According to GGA-PBE, BaCa2PbO (space group P4/mmm) (+0.5% biaxial strain in the (100) plane) (remark: without LO-TO splitting) has a highest zone-center phonon of 275 cm-1. According to DFT-LDA, ordered Ge1.5Si0.5C (space group P3m1) has a density of states within about 0.2 eV of the Fermi level of 0.294 states/eV per atom. According to PBE+D3(BJ), CdSbSnI (space group Pmmn) (at 2 GPa) has a lattice constant a of 4.185 Å, a lattice constant b of 4.226 Å, a lattice constant c of 12.87 Å, a density of 7.000 g/cm³, a mean distance to the nearest neighbour of 3.032 Å and a shortest distance from Sn to its first shell of neighbours of 3.068 Å. At the r2SCAN meta-GGA level, TiNbGe2 (space group Cmmm) ((001)-plane biaxial strain: -1.5%) shows a volume of 16.1 Å³/atom. At the GGA-PBEsol level, Ga6PAs2Sb3 (space group Pm) shows a volume of 25.1 Å³/atom. According to optB88-vdW, InGaAl2P4 (space group Pm) has a volume of 22.5 Å³/atom. Experimentally, Ti2N (P42/mnm) has a = 4.945, c = 3.034 Å (rutile) and a density of 4.913 g/cm³ (X-ray density). At the GGA-PBE level, ε-Ti2N (space group P42/mnm) shows a lattice constant a of 4.954 Å, a lattice constant c of 3.035 Å, a density of 4.892 g/cm³ and a mean distance to the nearest neighbour of 2.080 Å. At the GGA-PBE level, a two-dimensional crystal of HfTiSe2Te2 (uniaxial strain εxx = +0.5%, x ∥ shortest lattice vector) shows an energy relative to the unstrained cell of 0.002 meV/atom and a uniaxial stress, positive in tension of 0.220 N/m.